RPA@PBEsol//r²SCAN+rVV10 gives the reaction 1/2 I2(g) → I(surface) on initially bare Si(100), with buckled dimers (p(2×2)), after adsorbing 13.5 I per nm² (1.18 nm² cell) (remark: r2SCAN+rVV10 missed its lab check on metals; a rebuilt layer, which a real surface needn't reach) a mean reaction energy (from zero up to this coverage) of -0.95 eV. HSE06//r²SCAN+rVV10 gives the reaction 1/2 Cl2(g) → Cl(surface) on initially bare 4H-SiC(11-20) after adsorption of 3.7 Cl per nm² (1.07 nm² cell) (remark: r2SCAN+rVV10 missed its lab check on metals) a mean reaction energy (from zero up to this coverage) of -2.11 eV and a mean reaction energy (from 1.9 per nm² up to this coverage) of -2.09 eV. RPBE//r²SCAN+rVV10 gives the reaction H2S(g) → S(surface) + H2(g) on S/Al(100) with 6.3 S atoms nm⁻² adsorbed on the originally clean surface (1.27 nm² cell) (remark: r2SCAN+rVV10 missed its lab check; a rebuilt layer, which a real surface needn't reach) a mean reaction energy (from zero up to this coverage) of -1.41 eV. RPBE//r²SCAN+rVV10 predicts that the reaction HF(g) → HF(surface, split or whole) on fluorinated α-Al2O3(0001), with 15.3 bridging F per nm², after adsorbing 2.9 HF per nm² (1.37 nm² cell) (remark: not checked against measurements; a rebuilt layer, which a real surface needn't reach) has a mean reaction energy (from zero up to this coverage) of -0.50 eV and a mean reaction energy (from 1.5 per nm² up to this coverage) of -0.64 eV. r²SCAN+rVV10 predicts that the reaction 1/2 O2(g) → O(surface) on O adsorbed on clean ZrN(100), coverage 28.6 nm⁻² (0.84 nm² cell) (remark: not checked against measurements; a rebuilt layer, which a real surface needn't reach; its electronic state is in doubt; the slab may be too thin) has a mean reaction energy (from zero up to this coverage) of -3.38 eV and a mean reaction energy (from 19.1 per nm² up to this coverage) of -2.73 eV. RPBE//r²SCAN+rVV10 gives the reaction H(surface) + HCl(g) → Cl(surface) + H2(g) on Ge(100)-(2×1), with one H on each dimer atom, after replacing 1.6 H per nm² by Cl (1.28 nm² cell) (remark: r2SCAN+rVV10 missed its lab check on metals) a mean reaction energy (from zero up to this coverage) of -0.57 eV and a mean reaction energy (from 0.8 per nm² up to this coverage) of -0.62 eV. r²SCAN+rVV10 predicts that the reaction F(g) → F(surface) on F/Nb(110) with 19.6 F atoms nm⁻² adsorbed on the originally clean surface (0.92 nm² cell) (remark: this method missed its lab check; a rebuilt layer, which a real surface needn't reach) has a mean reaction energy (from zero up to this coverage) of -5.52 eV. RPBE//r²SCAN+rVV10 gives the reaction I(g) → I(surface) on I adsorbed on clean InP(110), coverage 2.7 nm⁻² (1.47 nm² cell) (remark: r2SCAN+rVV10 missed its lab check on metals; a rebuilt layer, which a real surface needn't reach) a mean reaction energy (from zero up to this coverage) of -1.92 eV. RPBE//r²SCAN+rVV10 gives the reaction H(g) → H(surface) on monolayer MoS2 with 5.7 H per nm² adsorbed (1.40 nm² cell) (remark: not checked against measurements; a rebuilt layer, which a real surface needn't reach; its electronic state is in doubt) a mean reaction energy (from zero up to this coverage) of -1.18 eV. r²SCAN+rVV10 gives the reaction H2S(g) → S(surface) + H2(g) on S/Ru(10-10) with 2.2 S atoms nm⁻² adsorbed on the originally clean surface (0.92 nm² cell) (remark: this method missed its lab check; r2SCAN+rVV10's magnetism here may be an artefact) a mean reaction energy (from zero up to this coverage) of -2.93 eV. rev-vdW-DF2//r²SCAN+rVV10 gives the reaction O(surface) + 2 HBr(g) → 2 Br(surface) + H2O(g) on Br-substituted rutile GeO2(110) (initially bare, 5.6 O/nm² replaced, 2 Br per O) (1.07 nm² cell) (remark: not checked against measurements; a rebuilt layer, which a real surface needn't reach; sensitive to the slab's thickness) a mean reaction energy (from zero up to this coverage) of -0.86 eV and a mean reaction energy (from 3.7 per nm² up to this coverage) of -1.30 eV. RPBE//r²SCAN+rVV10 gives the reaction HBr(g) → Br(surface) + 1/2 H2(g) on Br/W(110) with 14.2 Br atoms nm⁻² adsorbed on the originally clean surface (0.85 nm² cell) (remark: r2SCAN+rVV10 missed its lab check; a rebuilt layer, which a real surface needn't reach) a mean reaction energy (from zero up to this coverage) of -0.48 eV. rev-vdW-DF2//r²SCAN+rVV10 predicts that the reaction 1/2 Br2(g) → Br(surface) on rearranged form of bare C54-TiSi2(001), after adsorbing 0.6 Br per nm² (1.57 nm² cell) (remark: not checked against measurements; a rebuilt layer, which a real surface needn't reach) has a mean reaction energy (from zero up to this coverage) of -2.26 eV. RPBE//r²SCAN+rVV10 predicts that the reaction O(surface) + 2 HF(g) → 2 F(surface) + H2O(g) on fluorinated m-HfO2(001) (7.6 bridging F nm⁻²) after exchange of 2.8 O nm⁻² for 2 F apiece (1.05 nm² cell) (remark: not checked against measurements; a rebuilt layer, which a real surface needn't reach; the starting surface has a lower form) has a mean reaction energy (from zero up to this coverage) of -1.30 eV and a mean reaction energy (from 1.9 per nm² up to this coverage) of -1.22 eV. HSE06//r²SCAN+rVV10 gives the reaction N(surface) + 3 HF(g) → 3 F(surface) + NH3(g) on reconstructed amorphous Si3N4 containing F and NH, after substituting 3 F for each of 1.7 N per nm² (1.16 nm² cell) (remark: not checked against measurements; a rebuilt layer, which a real surface needn't reach; its edge-sharing tetrahedra may be unusually reactive; one patch of a glass that a learned potential made) a mean reaction energy (from zero up to this coverage) of -4.43 eV and a mean reaction energy (from 0.9 per nm² up to this coverage) of -4.62 eV. RPA@PBEsol//r²SCAN+rVV10 predicts that the reaction O(surface) + H2S(g) → S(surface) + H2O(g) on initially bare rutile SnO2(110), after replacing 0.8 O per nm² by S (1.29 nm² cell) (remark: not checked against measurements; sensitive to the slab's thickness) has a mean reaction energy (from zero up to this coverage) of -0.69 eV. r²SCAN+rVV10 gives the reaction H(surface) + HBr(g) → Br(surface) + H2(g) on diamond(100)-(2×1), with one H on each dimer atom, after replacing 15.8 H per nm² by Br (1.01 nm² cell) (remark: this method missed its lab check on metals; a rebuilt layer, which a real surface needn't reach) a mean reaction energy (from zero up to this coverage) of 2.11 eV and a mean reaction energy (from 11.9 per nm² up to this coverage) of 3.16 eV. rev-vdW-DF2//r²SCAN+rVV10 predicts that the reaction O(surface) + F2(g) → 2 F(surface) + 1/2 O2(g) on rearranged, fluorinated (10-10) surface of wurtzite ZnO with fluorine on it, after exchange of 2.2 oxygen atoms per square nanometer for 2 F each (1.34 nm² cell) (remark: not checked against measurements; a rebuilt layer, which a real surface needn't reach) has a mean reaction energy (from zero up to this coverage) of -3.70 eV. RPBE//r²SCAN+rVV10 predicts that the reaction O(surface) + 1/2 S2(g) → S(surface) + 1/2 O2(g) on initially bare tetragonal SrTiO3(001), TiO2-ended, after replacing 14.9 O per nm² by S (1.21 nm² cell) (remark: not checked against measurements; a rebuilt layer, which a real surface needn't reach) has a mean reaction energy (from zero up to this coverage) of 1.68 eV. r²SCAN+rVV10 predicts that the reaction F(g) → F(surface) on F/Cu(100) with 3.9 F atoms nm⁻² adsorbed on the originally clean surface (1.01 nm² cell) (remark: this method missed its lab check) has a mean reaction energy (from zero up to this coverage) of -4.17 eV. rev-vdW-DF2//r²SCAN+rVV10 predicts that the reaction O(surface) + Br2(g) → 2 Br(surface) + 1/2 O2(g) on initially bare hexagonal La2O3(0001), after replacing 5.8 O per nm² by 2 Br each (1.20 nm² cell) (remark: not checked against measurements; a rebuilt layer, which a real surface needn't reach) has a mean reaction energy (from zero up to this coverage) of -1.15 eV. HSE06//r²SCAN+rVV10 predicts that the reaction HCl(g) → HCl(surface, split or whole) on NH2-functionalized reconstructed α-cristobalite SiO2(101) after adsorbing 3.7 HCl per square nanometre (1.63 nm² cell) (remark: not checked against measurements; the surface is metastable, as it has a lower form) has a mean reaction energy (from zero up to this coverage) of -0.81 eV and a mean reaction energy (from 2.5 per nm² up to this coverage) of -0.77 eV. rev-vdW-DF2//r²SCAN+rVV10 gives the reaction F(g) → F(surface) on F/Ag(100) with 24.1 F atoms nm⁻² adsorbed on the originally clean surface (1.33 nm² cell) (remark: r2SCAN+rVV10 missed its lab check; a rebuilt layer, which a real surface needn't reach) a mean reaction energy (from zero up to this coverage) of -3.43 eV. rev-vdW-DF2//r²SCAN+rVV10 predicts that the reaction H2O(g) → O(surface) + H2(g) on initially bare Au(111), after adsorbing 13.7 O per nm² (0.87 nm² cell) (remark: r2SCAN+rVV10 missed its lab check; a rebuilt layer, which a real surface needn't reach) has a mean reaction energy (from zero up to this coverage) of 2.30 eV.